Computed values

Q: What does hybrid DFT (HSE06) give for a neutral gallium antisite on the ruthenium site (Ga$_\text{Ru}$) in Ru$_{2}$PtGa$_{3}$ (P4/mmm, #123) (24-atom cell, μ$_{i}$ = μ$_{i}$(pure element)) (remark: doubtful: it includes the strain energy of another functional's geometry)?
A: The formation energy is 1.53 eV.

Q: What does DFT (r2SCAN) give for a neutral vacancy on the nitrogen sublattice (V$_\text{N}$) (site 1 of 3) in Nb$_{5}$MoC$_{3}$N$_{3}$ (P3m1, #156) (48-atom cell, μ$_{i}$ = μ$_{i}$(pure element))?
A: The formation energy is 2.49 eV.

Q: What does PBEsol+D3(BJ) give for a neutral vacancy on the silicon sublattice (V$_\text{Si}$) in K$_{2}$Mg$_{2}$Si$_{2}$O$_{7}$ (P$\bar{3}$1m, #162) (39-atom cell, μ$_{i}$ = μ$_{i}$(pure element)) (remark: doubtful: it includes the strain energy of another functional's geometry)?
A: The formation energy is 14.97 eV.

Task: estimate the PET-OMat-S (machine-learned potential) result for a neutral Mo vacancy in YMo6Se8 (R-3) (30-atom cell, from the pure elements).
Answer: formation energy 2.18 eV

Task: estimate the PET-OMat-S+D3(BJ) (machine-learned potential) result for a neutral Sb interstitial in InAl5As5Sb (Pm) (24-atom cell, from the pure elements).
Answer: formation energy 3.02 eV

Q: What does DFT (PBEsol) give for neutral interstitial fluorine (F$_\text{i}$) in SnSi$_{7}$ (P2$_{1}$/m, #11) (32-site supercell, μ_Si at the Si-rich limit)?
A: The formation energy is -2.34 eV.

Q: What does SevenNet-l3i5 (machine-learned potential) give for a neutral Se vacancy (next to 3 Ba, 1 Ca and 2 Sr) in Ba2SrCaSe4 (P2/m) (32-atom cell, from the pure elements)?
A: The formation energy is 3.07 eV.

Task: estimate the DFT-LDA result for a neutral vacancy on the barium sublattice (V$_\text{Ba}$) (site 2 of 2) in Ba$_{3}$Hf$_{2}$MoO$_{9}$ (P$\bar{3}$m1, #164) (30-atom cell, μ$_{i}$ = μ$_{i}$(pure element)) (remark: doubtful: it includes the strain energy of another functional's geometry).
Answer: formation energy 4.77 eV

Q: What does MACE-MPA-0+D3(BJ) (machine-learned potential) give for a neutral vacancy on the selenium sublattice (V$_\text{Se}$) (site 4 of 6) in MgZnSe$_{2}$ (P3m1, #156) (36-atom cell, μ$_{i}$ = μ$_{i}$(pure element))?
A: The formation energy is 4.22 eV.

Task: estimate the BLYP result for a neutral O vacancy in AuCoO2 (R-3m) (28-atom cell, from the pure elements) (remark: doubtful: it includes the strain energy of another functional's geometry).
Answer: formation energy 2.36 eV

Task: estimate the DFT (PBEsol) result for a neutral silver antisite on the barium site (Ag$_\text{Ba}$) in BaAgO$_{2}$ (P4/mmm, #123) (32-atom cell, μ$_{i}$ = μ$_{i}$(pure element)).
Answer: formation energy 7.03 eV

Q: What does vdW-DF2 give for a neutral oxygen-site vacancy (V_{O}) in double perovskite Ba₂CoO₆Re (relative to the pure elements, supercell of 40 atoms) (remark: not the ground state; doubtful: it includes the strain energy of another functional's geometry)?
A: The formation energy is 4.56 eV.

Task: estimate the SevenNet-l3i5 (machine-learned potential) result for a neutral Sc vacancy (site 4 of 5) in Sc12GaAl3 (P4/mmm) (32-atom cell, from the pure elements).
Answer: formation energy 1.10 eV

Task: estimate the MACE-MPA-0 (machine-learned potential) result for a neutral germanium antisite on the palladium site (Ge$_\text{Pd}$) (site 1 of 5) in Pd$_{12}$Ag$_{3}$Ge (P4/mmm, #123) (32-atom cell, μ$_{i}$ = μ$_{i}$(pure element)).
Answer: formation energy -0.97 eV

Task: estimate the hybrid DFT (HSE06) result for a neutral La vacancy in La4AgGa (P4/mcc) (24-atom cell, from the pure elements) (remark: doubtful: it includes the strain energy of another functional's geometry).
Answer: formation energy 1.48 eV

Task: estimate the DFT (PBEsol) result for a neutral Al vacancy (site 3 of 3) in PtNi5Al6 (P4/mmm) (48-atom cell, from the pure elements).
Answer: formation energy 2.81 eV